Computed values

- NaRhSe2 (P-3m1): EV93 (remark: doubtful) mean electronic relative permittivity 12.37, long-wavelength refractive index (mean over directions) 3.517
- BeSe (P4/nmm), under uniaxial strain of +1% in the [100] direction, other dimensions fixed: LDA energy relative to the unstrained cell 0.616 meV/atom, uniaxial stress, positive in tension 1.300 GPa
- ordered Mg0.25Cd0.75ZnZr (I4mm): HSEsol computed band gap 0.00 eV
- Ni2GaSb (P-6m2), on the lattice of Ni2SnSb: HSE06 computed band gap 0.00 eV
- ordered Sc0.5In0.25Ga0.25N (C2/m): r²SCAN lowest optical phonon at the zone centre (negative if imaginary) 109.3 cm⁻¹, mean lattice thermal conductivity at 300 K 5.268 W/(m K), mean lattice thermal conductivity at 300 K with a single isotope of each element 5.274 W/(m K)
- ordered Nb3Mo0.5W1.5 (Amm2): PBEsol density of states within about 0.2 eV of the Fermi level 0.776 states/eV per atom
- PbGe3C2 (P3m1), under 5 GPa: r2SCAN+SOC (remark: doubtful) density of states within about 0.2 eV of the Fermi level 0.106 states/eV per atom
- Co4MoTi5 (P4/mmm), +1.5% biaxial strain parallel to (110): PBEsol density of states within about 0.2 eV of the Fermi level 1.048 states/eV per atom, energy relative to the unstrained cell 4.687 meV/atom, mean in-plane stress, positive in tension 3.684 GPa
- HgSnAsSb (I212121): PBEsol bulk modulus 49 GPa
- GaHI (Immm): r²SCAN (remark: without LO-TO splitting) top optical phonon 4391 cm⁻¹
- ordered InAl0.5Ga0.5BN3 (P1), under 4.5 GPa: r²SCAN lowest optical phonon at the zone centre (negative if imaginary) 117.6 cm⁻¹, mean electronic relative permittivity 5.367, long-wavelength refractive index (mean over directions) 2.317
- Zn3Cu3Mg2 (Amm2): PBEsol bulk modulus 95 GPa
- In5NAs4 (R3m): BEEF-vdW volume 27.3 Å³ per atom
- CuAsS (P-3m1): PBEsol density of states within about 0.2 eV of the Fermi level 0.272 states/eV per atom
- Ca5SrO6 (C2/m), (001) biaxial strain, ε∥ = -1.5%, ε⊥ = 0: r²SCAN computed band gap 4.07 eV
- Zn6S3Se2Te (P-4m2): BEEF-vdW volume 23.2 Å³ per atom
- B4P2AsSb (P3m1): PET-OMat-S (machine-learned potential) bulk modulus 130 GPa
- RbNa2H3 (Immm): PBEsol+D3(BJ) computed band gap 3.01 eV
- AlZnPdRh (P4mm), +1.5% [110] uniaxial strain: rVV10 density of states within about 0.2 eV of the Fermi level 0.322 states/eV per atom, mean Fermi velocity 5.762 10⁵ m/s, energy relative to the unstrained cell 1.758 meV/atom, uniaxial stress, positive in tension 2.763 GPa
- Cu2LiSr (R-3m): mBEEF (remark: doubtful) density of states within about 0.2 eV of the Fermi level 0.350 states/eV per atom
- TaLaBa2S6 (R-3): r²SCAN (remark: doubtful) hole mass (harmonic mean over directions) 1.747 m_e
- W3VCN3 (Amm2): r2SCAN+SOC density of states within about 0.2 eV of the Fermi level 0.397 states/eV per atom
- Zn4Pt3Rh (P4/mmm), +4.5% [100]/[001] shear strain: r2SCAN+SOC density of states within about 0.2 eV of the Fermi level 0.193 states/eV per atom, energy relative to the unstrained cell 9.247 meV/atom, shear stress 4.754 GPa
- RuW2Ti3 (P4/mmm): r²SCAN volume 15.4 Å³ per atom